Calculated properties

## TlGaSTe [P3m1, #156], (0001) biaxial strain, ε = +1%
rev-vdW-DF2 results
mean atomic volume: 29.6 A^3/atom